Computed values

Within BLYP+D3(BJ), the orthorhombic RbTlTe(010) surface [Pnma] (10.2 Å film) (remark: doubtful: it includes the strain energy of another functional's geometry) is found to have a surface energy per unit area of 0.41 J/m2.